Crystal	Space group	System	Functional	Remark	Result	experiment
Sc3ZnO	Pm-3m	-	PBEsol	-	Voigt-Reuss-Hill Poisson ratio ν_VRH 0.202; longitudinal sound speed in the polycrystalline material 7.001 km s⁻¹; transverse sound velocity v_t of the polycrystalline aggregate 4.278 km s⁻¹; Debye characteristic temperature from elastic data 557.8 K	-
Hf7ZrC4S2O2	Pm	-	OFR2	-	DOS within ~0.4 eV of E_F 0.265 states/eV per atom	-
SnGeSiO6	P312	neutral Li interstitial, supercell size: 27 atoms, reference: pure elements	HSE06	doubtful: it includes the strain energy of another functional's geometry	E_form 0.28 eV	-
zinc-blende beryllium polonide	-	(1 1 0) surface, 10.3 Å thick film	HSE06	-	mean nearest-neighbour (NN) spacing 2.489 Å; film thickness (nucleus to nucleus) 8.597 Å; shortest nearest-neighbor distance 2.453 Å	-
monoclinic cobalt diantimonide	-	-	PBEsol	-	E_f -0.23 eV atom⁻¹	formation enthalpy -13 kcal/mol (single crystal, 298 K)
Pb4SnS5	R-3m	-	HSE06	doubtful: it includes the strain energy of another functional's geometry	E_f -0.50 eV atom⁻¹	-
SrAg2TeS	Cmcm	-	HSE06	-	ρ_calc 5.864 g/cm^3; mean nearest-neighbour (NN) spacing 2.803 Å; a-axis lattice constant 6.711 Å; unit-cell edge length b 14.16 Å; lattice parameter c 5.520 Å; mean Te–neighbor distance (4 nearest neighbors) 2.933 Å	-
β-cobalt aluminide	-	Pb atom occupying an Al lattice site, substituted fraction x = 1/16	LDA	-	DOS within ~0.4 eV of E_F 0.588 states/eV per atom	-
BaNiSi2	P21/m	-	HSEsol	-	computed E_gap 0.00 eV	-
InAl3P2As2	P1	-	HSE06	-	computed widest band gap in the vicinity of the Fermi level 1.686 eV; computed occupied-unoccupied gap 1.686 eV	-
ScAlO3 perovskite	Pnma	-	DD-RSH-CAM	-	computed E_gap 8.55 eV	-
YbAu2Si2	I4/mmm	(100) surface, 8.5 Å film	HSE03	doubtful: it includes the strain energy of another functional's geometry	specific surface energy 1.01 J m⁻²	-
ZrMoGe	Pnma	(0 0 1) surface, 16.6 Å thick film	PBEsol	-	specific surface energy 2.37 J m⁻²	-
Ti2NbSi2	P4/mbm	neutral Nb-on-Ti antisite, 30-atom cell, from the pure elements	r2SCAN	-	E_form 0.10 eV	-
CrMnO4	Cmcm	In atom occupying a Cr lattice site, substituted fraction x = 1/6	TM	not the ground state	computed occupied-unoccupied gap 0.000 eV	-
SnGe11	R3	In atom occupying a Sn lattice site, substituted fraction x = 1/4	r²SCAN+SOC	doubtful: it includes the strain energy of another functional's geometry	substitution energy E_sub 0.26 eV	-